{"compound": "GeO2", "space_group": "I41/amd", "method": "rigid-ion Morse (force field)", "lowest optical phonon at the zone centre (negative if imaginary) [cm⁻¹]": 240.2}